When Ca2Pd6Sb (R-3m) (no spin) is calculated with r²SCAN, the density is 8.11 g/cm3, the atomization energy per atom is 4.15 eV per atom and the DOS at the Fermi level is 0.311 per eV per atom.

We ran r²SCAN on HfAu9 (C2/m) and found that its density is 18.25 g/cm3, its E_compound − E_competing phases is 19 meV per atom, its atomization energy per atom is 3.91 eV per atom and its DOS at the Fermi level is 0.34 per eV per atom.

Experiment gives Ge1 Na3 Te3 (monoclinic) a density of 3.91 g/cm³ (X-ray density). We ran r2SCAN+rVV10 on Ge1 Na3 Te3 (No. 15) and found that its density is 3.99 g/cm3, its E_compound − E_competing phases is 30 meV per atom and its atomization energy per atom is 2.90 eV per atom.

We ran HSE06 on ordered Mg0.125Zn0.875O (No. 156) and found that its density is 5.31 g/cm3 and its E_compound − E_competing phases is 9 meV per atom.

When Sc2Ti3Ge4 (P21/c) is calculated with r²SCAN, the density is 5.59 g/cm3, the E_compound − E_competing phases is -47 meV per atom, the atomization energy per atom is 5.04 eV per atom and the DOS at the Fermi level is 0.64 per eV per atom.

We ran r2SCAN+rVV10 on S3 Sb1 Sc4 (No. 166) and found that its density is 4.30 g/cm3, its E_compound − E_competing phases is 51 meV per atom, its atomization energy per atom is 5.47 eV per atom and its DOS at the Fermi level is 0.48 per eV per atom.

When Cu8Mg4Ge4NTe15 (Cm) is calculated with HSEsol, the density is 5.60 g/cm3 and the E_compound − E_competing phases is 84 meV per atom.

Experimentally, Li2ZnSnS4 (phase not stated) has a density of 3.173 g/cm³ (calculated from X-ray cell). When wurtz-kesterite Li2ZnSnS4 is calculated with r2SCAN+rVV10, the density is 3.21 g/cm3, the E_compound − E_competing phases is -4 meV per atom and the atomization energy per atom is 3.62 eV per atom.

When Ba2ZnReO6 (Fm-3m) is calculated with r²SCAN, the density is 7.77 g/cm3, the E_compound − E_competing phases is 3 meV per atom and the atomization energy per atom is 5.41 eV per atom.

We ran r2SCAN+rVV10 on Pb4SnTe5 (I4/mmm) and found that its density is 7.80 g/cm3, its E_compound − E_competing phases is 3 meV per atom and its atomization energy per atom is 3.28 eV per atom.

In the lab, ZnV2O6 (C2) shows a density of 4350 kg/m³, or 4.35 g/cm³. We ran r²SCAN on brannerite-type zinc metavanadate and found that its density is 4.36 g/cm3, its E_compound − E_competing phases is 5 meV per atom and its atomization energy per atom is 5.43 eV per atom.

When Si8Te7Se (R3m) is calculated with r2SCAN+rVV10, the density is 5.08 g/cm3, the E_compound − E_competing phases is 341 meV per atom and the atomization energy per atom is 3.45 eV per atom.

When pyrite-type ZnSe2 (Pa-3) is calculated with r2SCAN+rVV10, the density is 5.99 g/cm3, the E_compound − E_competing phases is 109 meV per atom and the atomization energy per atom is 2.79 eV per atom.

When CoPd3 (Pm-3m) is calculated with r²SCAN, the density is 11.01 g/cm3, the E_compound − E_competing phases is 30 meV per atom and the atomization energy per atom is 4.23 eV per atom.

We ran GGA-PBEsol on As3 Cu1 Sn2 (No. 9) and found that its density is 5.76 g/cm3, its E_compound − E_competing phases is 28 meV per atom and its DOS at the Fermi level is 0.06 per eV per atom.

When Bi8 Ca8 Cl48 K7 Zn1 (No. 1) is calculated with HSEsol, the density is 2.94 g/cm3 and the E_compound − E_competing phases is 34 meV per atom.